Computed values

Task: estimate the HSE result for w-ZnO:Co with Co at 4.17% of cation sites (fully relaxed Zn$_{46}$Co$_{2}$O$_{48}$ supercell, one special quasi-random structure) (remark: not checked against measurements).
Answer: a-axis lattice constant 3.250 Å and unit-cell parameter c 5.221 Å

Task: estimate the DFT-LDA result for w-ZnS:Ca with Ca at 41.7% of cation sites (fully relaxed Zn$_{28}$Ca$_{20}$S$_{48}$ supercell, one special quasi-random structure) (remark: not checked against measurements).
Answer: a-axis lattice constant 4.086 Å and unit-cell parameter c 6.017 Å

Task: estimate the r2SCAN+rVV10 result for (Bi, Na) co-doped SrZrO$_{3}$ perovskite (1 Bi and 1 Na on Sr sites per 8 f.u.) (lowest-energy configuration found, zero stress, space group P1, pseudocubic axes with a ≤ b ≤ c) (remark: not checked against measurements; functionals give different space groups).
Answer: a-axis lattice constant 4.080 Å, unit-cell dimension b 4.088 Å, c-axis length 4.103 Å, volume per formula unit 68.43 Å3, average bond angle at the anions bridging octahedra 153.9 ° and maximum absolute deviation of the lattice angles α, β, γ from 90° 0.7 °

Q: What does GGA-PBEsol give for B3-type Al$_{0.67}$Sc$_{0.33}$N with cation-site occupancies of 2.08% Ca and 2.08% Ti (fully relaxed Al$_{30}$Sc$_{16}$TiCaN$_{48}$ supercell, one special quasi-random structure) (remark: not checked against measurements)?
A: The a-axis lattice constant is 4.554 Å.